Relaxed structures from a DFT study of interstitial H near the interface of amorphous SiO2 on β-Ga2O3(-201)

They can include metastable forms and reference structures, such as a clean host or a free molecule. Learned potentials proposed many of the starting structures, and made any amorphous part.

A periodic cell (Ga60HO156Si33, charge +1), relaxed in r2SCAN:
250
Lattice="10.5862 0 0 0.3246 10.5813 0 0 0 27.0751" pbc="T T T"
Ga 4.106 7.04 0.205
Ga 7.994 0.573 0.39
O 3.451 5.201 0.453
Ga 10.253 2.841 0.645
Ga 1.644 4.766 0.604
O 9.787 1.07 0.862
O 5.813 7.173 0.904
O 8.059 9.375 0.918
O 1.448 3.018 1.036
O 8.952 6.503 1.069
O 2.1 0.318 1.218
O 10.773 8.853 1.286
O 6.946 1.626 1.44
O 3.041 7.981 1.396
Ga 6.392 8.829 1.375
O 4.158 2.418 1.523
O 6.263 4.433 1.516
O 5.137 10.097 1.532
O 9.08 3.835 1.575
O 0.872 5.96 1.692
Ga 0.162 0.059 2.303
Ga 7.48 3.21 2.341
Ga 6.585 6.088 2.332
Ga 9.045 8.444 2.299
Ga 5.331 1.171 2.37
Ga 2.479 2.094 2.378
Ga 4.665 3.983 2.514
Ga 1.46 7.546 2.458
Ga 3.534 9.611 2.457
Ga 9.695 5.439 2.55
O 7.212 7.958 2.989
O 0.808 1.536 3.282
O 1.729 9.31 3.342
O 9.546 10.027 3.288
O 2.957 3.699 3.378
O 5.067 5.679 3.398
O 10.064 7.256 3.419
O 3.512 0.752 3.467
O 7.951 5.268 3.455
O 6.397 0.051 3.638
O 5.817 2.826 3.559
O 8.561 2.24 3.665
O 0.146 4.354 3.72
O 4.568 8.516 3.672
O 2.334 6.526 3.783
Ga 8.055 0.573 4.21
Ga 10.251 2.661 4.231
Ga 1.835 4.826 4.265
Ga 4.044 6.875 4.303
Ga 6.22 9.009 4.303
Ga 3.425 0.915 5.329
Ga 7.787 5.207 5.316
Ga 9.946 7.303 5.309
Ga 1.554 9.405 5.261
Ga 5.639 3.028 5.393
O 3.243 9.807 5.842
O 5.117 1.347 5.901
O 7.332 3.526 5.893
O 9.486 5.621 5.883
O 1.048 7.742 5.85
O 0.061 0.03 6.01
O 6.583 6.398 6.017
O 8.726 8.496 5.983
O 7.905 0.694 6.072
O 2.269 2.13 6.077
O 10.117 2.792 6.09
O 4.449 4.232 6.089
O 1.692 4.899 6.114
O 3.856 7.006 6.129
O 6.025 9.134 6.111
Ga 0.717 1.542 7.108
Ga 8.329 2.433 7.117
Ga 2.903 3.647 7.148
Ga 10.519 4.526 7.133
Ga 5.061 5.77 7.133
Ga 2.091 6.646 7.115
Ga 7.21 7.896 7.127
Ga 9.401 10.018 7.058
Ga 6.111 0.325 7.174
Ga 4.244 8.779 7.152
O 9.519 1.194 8.106
O 3.287 5.389 8.136
O 0.544 6.063 8.136
O 5.458 7.518 8.111
O 2.688 8.183 8.119
O 7.634 9.648 8.099
O 4.866 10.325 8.143
O 6.788 1.858 8.183
O 1.123 3.293 8.169
O 8.974 3.928 8.191
O 10.43 8.922 8.24
O 1.727 0.46 8.319
O 6.121 4.687 8.317
O 8.268 6.783 8.285
O 3.943 2.579 8.378
Ga 7.79 5.125 8.933
Ga 9.949 7.26 8.852
Ga 1.521 9.374 8.88
Ga 3.393 0.92 9.003
Ga 5.609 3.043 8.999
Ga 9.361 1.32 9.96
Ga 3.137 5.505 10.001
Ga 5.278 7.648 9.983
Ga 7.44 9.797 9.98
Ga 0.966 3.405 10.057
O 7.008 8.063 10.404
O 9.171 10.218 10.404
O 4.839 5.938 10.472
O 0.436 1.744 10.585
O 2.65 3.851 10.62
O 9.826 7.288 10.697
O 4.187 8.904 10.683
O 1.323 9.406 10.706
O 5.982 0.355 10.82
O 3.158 1.126 10.808
O 5.624 3.219 10.844
O 7.671 5.18 10.797
O 2.026 6.755 10.757
O 10.365 4.556 10.936
O 8.326 2.268 11.279
Ga 7.986 7.021 11.626
Ga 10.229 9.154 11.626
Ga 0.503 6.16 11.704
Ga 5.747 4.903 11.827
Ga 2.699 8.351 11.751
Ga 1.497 0.683 11.927
Ga 6.432 1.821 11.994
Ga 3.553 2.785 12.038
Ga 8.779 4.116 12.002
Ga 4.671 10.435 11.97
O 8.649 8.637 12.472
O 6.376 6.464 12.634
O 10.386 0.152 12.654
O 2.946 9.982 12.703
O 4.769 1.569 12.804
O 0.703 7.844 12.833
O 1.935 2.29 12.944
O 4.204 4.406 12.853
Ga 9.131 1.389 12.966
O 1.432 5.136 13.018
O 8.979 5.931 12.959
O 3.662 7.26 12.99
O 6.981 3.676 13.17
O 5.71 9.357 13.182
O 7.482 0.727 13.355
O 9.694 3.086 13.365
Ga 3.102 5.674 13.617
Ga 7.485 9.494 13.564
Ga 5.387 7.623 13.72
Ga 0.852 3.525 13.756
Si 8.416 6.557 14.437
O 7.386 7.832 14.543
Si 0.562 7.873 14.47
Si 6.979 3.852 14.831
O 0.867 9.374 14.943
O 1.674 6.851 15.058
O 9.783 7.21 15.055
O 7.788 5.237 15.172
O 4.812 7.23 15.395
O 7.649 2.533 15.511
O 5.484 3.945 15.489
O 0.731 4.185 15.462
O 9.235 0.372 15.605
O 3.139 5.136 15.642
Si 1.502 5.49 15.957
Si 0.468 10.43 16.093
O 1.11 1.145 16.297
Si 8.08 1.246 16.382
O 3.203 2.771 16.422
Si 4.165 4.062 16.396
Si 4.827 8.028 16.757
O 3.883 9.373 16.836
O 6.826 0.338 16.875
O 6.351 8.472 17.157
Si 2.082 2.001 17.304
O 0.952 5.945 17.378
O 0.489 9.54 17.431
O 8.873 1.698 17.706
O 4.47 4.546 17.916
O 4.205 7.123 17.971
Si 6.723 9.793 18.002
O 2.977 1.047 18.227
O 8.041 4.125 18.161
O 1.263 2.95 18.342
Si 3.784 10.107 18.291
Si 10.729 6.274 18.744
O 9.107 6.417 18.655
Si 4.839 5.889 18.78
O 6.438 6.126 18.787
O 5.337 10.14 18.83
Si 8.398 2.712 18.851
Si 0.977 9.2 18.936
O 7.972 9.546 19.018
Si 7.865 5.46 19.067
O 2.567 9.419 19.144
O 0.704 7.659 19.305
O 7.031 2.179 19.555
Si 0.564 3.451 19.729
O 0.486 5.063 19.738
O 9.659 2.832 19.849
O 10.544 10.106 19.833
O 4.264 5.86 20.293
Si 8.994 9.81 20.257
O 7.87 4.985 20.617
O 8.121 0.47 21.116
Si 6.938 1.55 21.056
O 1.312 3.086 21.094
O 5.51 0.842 21.329
O 9.08 8.568 21.302
O 3.322 10.284 21.708
Si 4.367 5.593 21.898
O 3.53 2.332 22.028
Si 7.28 4.363 21.995
Si 4.114 0.851 22.138
O 7.304 2.746 22.075
O 5.718 4.745 22.164
Si 2.322 3.349 22.315
O 3.012 4.811 22.349
O 0.887 8.788 22.498
Si 9.831 8.665 22.739
O 4.484 6.915 22.84
Si 2.151 9.79 22.779
O 8.258 4.926 23.149
O 1.15 0.597 23.233
O 9.301 10.006 23.509
O 9.357 7.345 23.558
O 4.416 0.651 23.723
O 1.535 3.074 23.74
O 3.026 9.228 24.018
Si 8.264 6.248 24.075
O 6.739 6.719 24.135
Si 5.24 7.273 24.251
Si 0.951 1.696 24.374
O 5.543 8.86 24.463
Si 4.378 9.942 24.601
O 9.965 1.599 24.779
Si 9.022 0.243 24.899
O 4.343 6.79 25.509
O 8.625 5.844 25.59
O 7.701 0.723 25.673
O 1.723 1.341 25.776
O 9.947 9.697 25.928
O 4.11 10.373 26.145
O 10.78 7.199 26.316
O 1.823 9.296 26.364
Si 2.281 0.099 26.665
O 10.623 4.619 26.673
Si 9.708 6.033 26.74
Si 0.366 8.747 26.704
H 3.95 4.622 26.928

A periodic cell (Ga60HO156Si33, net moment 1 μB), relaxed in r2SCAN:
250
Lattice="10.5862 0 0 0.3246 10.5813 0 0 0 27.0751" pbc="T T T"
Ga 4.112 6.849 0.429
Ga 8.035 0.631 0.467
Ga 6.289 9.002 0.602
Ga 10.302 2.89 0.7
Ga 1.781 4.773 0.723
O 9.834 1.101 0.852
O 3.539 5.162 0.852
O 5.813 7.262 1
O 8.038 9.448 1.006
O 1.47 3.033 1.141
O 8.973 6.527 1.066
O 2.083 0.343 1.242
O 10.761 8.901 1.294
O 6.973 1.721 1.435
O 3.003 8.031 1.397
O 4.155 2.401 1.508
O 6.319 4.565 1.5
O 5.164 10.131 1.522
O 9.101 3.872 1.583
O 0.841 5.996 1.685
Ga 0.172 0.064 2.342
Ga 5.363 1.214 2.348
Ga 4.608 4.109 2.264
Ga 2.515 2.11 2.445
Ga 7.464 3.324 2.368
Ga 6.612 6.206 2.407
Ga 8.94 8.48 2.376
Ga 3.581 9.606 2.432
Ga 1.439 7.572 2.472
Ga 9.71 5.47 2.56
O 7.329 7.864 3.211
O 0.811 1.54 3.333
O 9.535 10.066 3.316
O 3.011 3.695 3.431
O 5.09 5.707 3.425
O 10.087 7.296 3.428
O 1.718 9.336 3.358
O 3.509 0.749 3.475
O 5.808 2.909 3.487
O 7.981 5.226 3.472
O 6.377 0.128 3.66
O 8.561 2.293 3.678
O 0.165 4.386 3.744
O 4.535 8.558 3.708
O 2.327 6.546 3.797
Ga 8.037 0.632 4.201
Ga 10.253 2.694 4.23
Ga 6.236 9.026 4.191
Ga 1.87 4.829 4.265
Ga 4.047 6.896 4.29
Ga 3.437 0.942 5.32
Ga 5.611 3.095 5.295
Ga 7.797 5.221 5.316
Ga 9.959 7.327 5.3
Ga 1.56 9.434 5.253
O 5.11 1.424 5.902
O 7.299 3.555 5.905
O 9.486 5.657 5.911
O 1.05 7.78 5.879
O 3.229 9.854 5.877
O 0.071 0.053 6.033
O 6.602 6.403 6.05
O 8.765 8.518 6.024
O 7.907 0.727 6.077
O 2.277 2.152 6.095
O 10.114 2.824 6.1
O 4.45 4.266 6.104
O 1.697 4.925 6.125
O 3.861 7.037 6.131
O 6.041 9.168 6.059
Ga 6.119 0.354 7.117
Ga 0.722 1.569 7.101
Ga 8.317 2.464 7.102
Ga 2.913 3.675 7.138
Ga 10.526 4.554 7.128
Ga 5.072 5.797 7.119
Ga 2.102 6.678 7.109
Ga 7.215 7.935 7.087
Ga 4.264 8.807 7.115
Ga 9.412 10.047 7.054
O 9.52 1.227 8.104
O 3.29 5.421 8.14
O 5.467 7.558 8.102
O 2.711 8.209 8.134
O 7.632 9.682 8.089
O 4.883 10.356 8.131
O 6.798 1.872 8.203
O 1.122 3.322 8.178
O 8.971 3.956 8.199
O 0.554 6.09 8.154
O 1.72 0.502 8.347
O 6.107 4.728 8.348
O 8.255 6.833 8.31
O 10.428 8.97 8.279
O 3.934 2.62 8.402
Ga 9.948 7.293 8.835
Ga 7.789 5.162 8.917
Ga 1.537 9.4 8.872
Ga 3.404 0.945 8.986
Ga 5.616 3.064 8.982
Ga 9.35 1.358 9.938
Ga 7.423 9.844 9.948
Ga 0.961 3.437 10.048
Ga 3.135 5.541 9.987
Ga 5.272 7.694 9.957
O 6.99 8.12 10.431
O 9.143 10.272 10.433
O 4.824 5.995 10.492
O 0.411 1.789 10.608
O 2.635 3.899 10.638
O 9.823 7.325 10.695
O 4.188 8.94 10.693
O 1.323 9.443 10.71
O 5.975 0.386 10.834
O 3.156 1.159 10.803
O 5.611 3.252 10.844
O 7.664 5.216 10.797
O 2.033 6.787 10.777
O 10.365 4.589 10.945
O 8.316 2.309 11.275
Ga 7.985 7.055 11.611
Ga 10.223 9.188 11.611
Ga 0.499 6.197 11.696
Ga 5.746 4.941 11.808
Ga 2.698 8.387 11.751
Ga 1.493 0.709 11.912
Ga 6.421 1.858 11.991
Ga 3.553 2.812 12.017
Ga 8.777 4.154 11.994
Ga 4.667 10.468 11.965
O 8.661 8.656 12.489
O 6.38 6.487 12.65
O 10.387 0.176 12.665
O 2.943 10.017 12.709
O 4.763 1.602 12.81
O 0.7 7.871 12.839
Ga 9.128 1.422 12.916
O 1.937 2.318 12.944
O 4.209 4.431 12.856
O 1.417 5.176 13.033
O 8.972 5.961 12.96
O 3.653 7.303 13.014
O 6.971 3.704 13.18
O 5.698 9.394 13.2
O 7.484 0.765 13.359
O 9.684 3.115 13.364
Ga 7.479 9.531 13.54
Ga 3.099 5.698 13.582
Ga 0.844 3.549 13.739
Ga 5.388 7.652 13.721
Si 8.401 6.593 14.426
Si 0.548 7.896 14.468
O 7.375 7.87 14.547
Si 6.972 3.889 14.831
O 0.859 9.395 14.954
O 1.656 6.883 15.08
O 9.768 7.239 15.057
O 7.78 5.274 15.177
O 4.814 7.247 15.405
O 7.638 2.572 15.528
O 5.485 3.986 15.516
O 0.736 4.195 15.46
O 9.225 0.393 15.622
O 3.131 5.17 15.667
Si 1.492 5.51 15.952
Si 0.459 10.456 16.09
O 1.109 1.168 16.292
Si 8.072 1.279 16.38
O 3.216 2.799 16.442
Si 4.161 4.105 16.411
Si 4.821 8.051 16.756
O 3.873 9.395 16.835
O 6.817 0.375 16.886
O 6.344 8.499 17.16
Si 2.077 2.027 17.294
O 0.927 5.947 17.382
O 0.482 9.581 17.442
O 8.867 1.732 17.708
O 4.461 4.585 17.943
O 4.206 7.163 17.993
Si 6.713 9.822 17.997
O 2.957 1.069 18.231
O 8.042 4.167 18.178
O 1.251 2.976 18.329
Si 3.771 10.13 18.287
O 9.103 6.448 18.697
Si 8.398 2.747 18.849
Si 4.83 5.929 18.804
O 6.43 6.158 18.831
Si 10.726 6.292 18.751
O 5.325 10.165 18.827
Si 0.967 9.225 18.939
O 7.96 9.563 19.015
Si 7.86 5.49 19.097
O 2.559 9.441 19.148
O 0.708 7.679 19.304
O 7.025 2.22 19.548
Si 0.566 3.471 19.721
O 0.491 5.083 19.752
O 10.529 10.117 19.848
O 9.657 2.858 19.854
O 4.254 5.92 20.327
Si 8.973 9.825 20.259
O 7.862 5.004 20.646
Si 6.911 1.579 21.038
O 8.079 0.484 21.108
O 1.341 3.076 21.064
O 5.456 0.902 21.266
O 9.047 8.586 21.308
O 3.26 10.318 21.692
Si 4.343 5.592 21.921
Si 7.26 4.373 22.013
Si 4.085 0.854 22.113
O 3.501 2.336 22.148
O 7.283 2.756 22.077
O 5.69 4.74 22.166
Si 2.278 3.359 22.338
O 2.979 4.821 22.348
O 0.833 8.823 22.521
Si 9.769 8.687 22.763
Si 2.116 9.796 22.785
O 4.493 6.873 22.937
O 8.193 4.947 23.189
O 1.202 0.592 23.346
O 9.219 10.023 23.515
O 9.286 7.363 23.563
O 4.5 0.535 23.654
O 1.428 3.106 23.718
O 3.061 9.147 23.947
Si 8.268 6.235 24.16
O 6.729 6.719 24.319
Si 0.894 1.739 24.424
Si 5.181 7.108 24.394
O 5.505 8.82 24.629
Si 4.283 9.967 24.608
O 9.905 1.586 24.76
Si 8.971 0.23 24.935
H 6.074 8.925 25.518
O 8.74 5.805 25.615
O 4.283 6.764 25.645
O 7.662 0.702 25.725
O 1.664 1.465 25.834
O 9.895 9.654 25.909
O 4.034 10.486 26.096
O 0.245 7.228 26.321
O 1.768 9.414 26.31
Si 2.214 0.195 26.704
O 0.152 4.626 26.713
Si 0.357 8.776 26.732
Si 9.812 6.03 26.801

A periodic cell (Ga60HO156Si33, charge +1), relaxed in r2SCAN:
250
Lattice="10.5862 0 0 0.3246 10.5813 0 0 0 27.0751" pbc="T T T"
Ga 7.982 0.589 0.399
Ga 4.096 6.87 0.393
Ga 10.257 2.9 0.693
Ga 1.758 4.774 0.718
O 9.771 1.113 0.831
O 3.518 5.174 0.814
O 5.832 7.2 0.928
O 8.034 9.389 0.906
O 1.427 3.037 1.137
O 8.971 6.561 1.077
O 2.049 0.349 1.252
O 10.77 8.903 1.278
O 6.923 1.655 1.404
O 3.014 8.027 1.413
Ga 6.369 8.861 1.427
O 4.104 2.389 1.495
O 6.293 4.485 1.473
O 5.107 10.128 1.524
O 9.056 3.883 1.591
O 0.826 5.999 1.693
Ga 4.561 4.095 2.241
Ga 0.145 0.087 2.316
Ga 7.436 3.24 2.329
Ga 9.038 8.458 2.286
Ga 5.304 1.224 2.366
Ga 2.468 2.115 2.447
Ga 6.589 6.107 2.355
Ga 1.461 7.554 2.484
Ga 3.52 9.622 2.477
Ga 9.691 5.471 2.575
O 7.212 8 3.013
O 0.778 1.542 3.327
O 9.515 10.059 3.268
O 2.979 3.7 3.412
O 5.068 5.69 3.386
O 10.058 7.298 3.436
O 1.705 9.328 3.36
O 3.485 0.757 3.488
O 5.78 2.877 3.474
O 7.954 5.323 3.474
O 6.371 0.083 3.628
O 8.534 2.271 3.654
O 0.141 4.38 3.741
O 4.563 8.533 3.684
O 2.329 6.533 3.804
Ga 8.029 0.606 4.199
Ga 10.219 2.692 4.236
Ga 1.846 4.823 4.276
Ga 4.051 6.875 4.301
Ga 6.209 9.043 4.315
Ga 3.411 0.945 5.344
Ga 5.591 3.09 5.292
Ga 7.768 5.24 5.326
Ga 9.931 7.335 5.317
Ga 1.538 9.434 5.268
O 5.103 1.409 5.885
O 7.285 3.558 5.874
O 9.466 5.656 5.902
O 1.031 7.773 5.869
O 3.224 9.839 5.859
O 0.043 0.056 6.022
O 6.569 6.437 6.028
O 8.711 8.528 5.996
O 7.884 0.726 6.066
O 2.249 2.158 6.091
O 10.086 2.824 6.096
O 4.43 4.269 6.089
O 1.674 4.923 6.127
O 3.845 7.039 6.131
O 6.01 9.178 6.119
Ga 0.693 1.574 7.111
Ga 8.295 2.472 7.099
Ga 2.891 3.678 7.146
Ga 10.502 4.556 7.137
Ga 5.047 5.8 7.129
Ga 2.078 6.675 7.115
Ga 7.194 7.934 7.134
Ga 9.382 10.053 7.06
Ga 6.091 0.375 7.158
Ga 4.228 8.811 7.155
O 9.494 1.229 8.103
O 3.274 5.421 8.14
O 0.532 6.092 8.149
O 5.444 7.556 8.117
O 2.676 8.211 8.131
O 7.615 9.689 8.101
O 4.849 10.368 8.139
O 6.774 1.89 8.191
O 1.1 3.322 8.178
O 8.946 3.96 8.188
O 1.702 0.496 8.333
O 6.099 4.728 8.329
O 8.249 6.823 8.301
O 10.409 8.96 8.256
O 3.921 2.618 8.389
Ga 7.772 5.16 8.934
Ga 9.936 7.291 8.852
Ga 1.506 9.404 8.881
Ga 3.373 0.956 9.002
Ga 5.593 3.077 8.993
Ga 9.341 1.356 9.95
Ga 3.123 5.538 9.998
Ga 5.264 7.683 9.984
Ga 7.423 9.835 9.975
Ga 0.95 3.436 10.059
O 6.99 8.103 10.419
O 9.149 10.26 10.421
O 4.819 5.976 10.487
O 0.409 1.78 10.599
O 2.63 3.888 10.632
O 9.814 7.322 10.702
O 4.176 8.936 10.694
O 1.31 9.439 10.712
O 5.967 0.384 10.832
O 3.142 1.159 10.811
O 5.608 3.252 10.846
O 7.655 5.213 10.803
O 2.019 6.785 10.774
O 10.351 4.589 10.943
O 8.309 2.303 11.282
Ga 7.974 7.054 11.627
Ga 10.216 9.187 11.626
Ga 0.488 6.193 11.706
Ga 5.735 4.936 11.826
Ga 2.687 8.383 11.757
Ga 1.483 0.711 11.926
Ga 6.416 1.854 11.995
Ga 3.54 2.813 12.034
Ga 8.767 4.151 12.005
Ga 4.658 10.466 11.974
O 8.643 8.664 12.483
O 6.366 6.491 12.646
O 10.377 0.177 12.668
O 2.933 10.014 12.71
O 4.756 1.601 12.81
O 0.695 7.873 12.842
Ga 9.12 1.421 12.942
O 1.924 2.318 12.949
O 4.195 4.432 12.862
O 1.413 5.169 13.03
O 8.969 5.965 12.964
O 3.648 7.298 13.012
O 6.972 3.709 13.181
O 5.693 9.39 13.199
O 7.474 0.763 13.365
O 9.68 3.116 13.37
Ga 3.088 5.701 13.602
Ga 7.472 9.529 13.558
Ga 5.379 7.652 13.729
Ga 0.838 3.55 13.754
Si 8.407 6.594 14.438
Si 0.555 7.898 14.474
O 7.374 7.867 14.55
Si 6.981 3.889 14.837
O 0.875 9.394 14.958
O 1.661 6.873 15.073
O 9.772 7.246 15.063
O 7.791 5.272 15.182
O 4.812 7.253 15.413
O 7.649 2.571 15.528
O 5.494 3.991 15.514
O 0.738 4.198 15.471
O 9.245 0.4 15.619
O 3.136 5.17 15.673
Si 1.498 5.51 15.964
Si 0.479 10.459 16.095
O 1.129 1.17 16.295
Si 8.094 1.282 16.383
O 3.232 2.797 16.437
Si 4.172 4.105 16.413
Si 4.833 8.055 16.768
O 3.888 9.399 16.85
O 6.844 0.375 16.895
O 6.359 8.5 17.165
Si 2.098 2.029 17.296
O 0.936 5.959 17.388
O 0.505 9.585 17.449
O 8.899 1.742 17.704
O 4.477 4.584 17.944
O 4.224 7.163 18.005
Si 6.734 9.821 18.003
O 2.98 1.077 18.239
O 8.07 4.172 18.195
O 1.275 2.985 18.328
Si 3.794 10.139 18.299
O 9.123 6.456 18.721
Si 4.85 5.924 18.807
O 6.45 6.154 18.841
Si 10.746 6.3 18.765
O 5.35 10.171 18.836
Si 8.434 2.748 18.853
Si 0.994 9.232 18.945
O 7.982 9.558 19.022
Si 7.881 5.494 19.112
O 2.583 9.456 19.168
O 0.735 7.687 19.315
O 7.067 2.207 19.553
Si 0.596 3.476 19.722
O 0.517 5.089 19.761
O 9.69 2.857 19.863
O 10.553 10.125 19.854
O 4.277 5.904 20.334
Si 9.001 9.816 20.259
O 7.878 5.011 20.666
Si 6.948 1.571 21.042
O 8.095 0.456 21.132
O 1.379 3.079 21.062
O 5.487 0.91 21.277
O 9.102 8.562 21.295
O 3.318 10.316 21.729
Si 4.366 5.587 21.925
Si 7.276 4.365 22.022
Si 4.128 0.87 22.135
O 7.313 2.749 22.084
O 3.523 2.34 22.185
O 5.708 4.733 22.194
Si 2.298 3.366 22.346
O 3.001 4.827 22.372
O 0.902 8.802 22.532
Si 9.838 8.65 22.738
Si 2.169 9.791 22.807
O 4.526 6.884 22.93
O 8.2 4.929 23.216
O 1.217 0.577 23.355
O 9.371 7.322 23.546
O 9.248 9.966 23.503
O 4.569 0.565 23.681
O 1.432 3.104 23.721
O 3.115 9.178 23.996
Si 8.309 6.239 24.142
O 6.795 6.823 24.256
Si 0.893 1.736 24.414
Si 5.229 7.132 24.372
O 5.55 8.865 24.625
H 6.471 9.167 24.565
Si 4.319 10.026 24.648
O 9.894 1.585 24.729
Si 8.997 0.211 24.897
O 7.637 0.613 25.648
O 8.714 5.841 25.629
O 4.318 6.831 25.619
O 1.639 1.452 25.839
O 9.953 9.681 25.902
O 4.058 10.533 26.133
O 0.253 7.227 26.319
O 1.82 9.389 26.329
Si 2.22 0.202 26.713
O 10.702 4.635 26.723
Si 0.393 8.775 26.714
Si 9.799 6.048 26.801
